Computed values

Calculations on an O atom (bonded to 2 In, 1 Ga and 1 Zn at 1.91 to 2.35 Å) in a-InGaZnO₄ cooled at a rate of 3 × 10¹² K/s (defect-free, quenched sample 8) with r²SCAN with semicore states (remark: such values missed their lab check; a learned potential made the glass) yield a C_Q (e²qQ/h) of ¹⁷O of -2.88 MHz.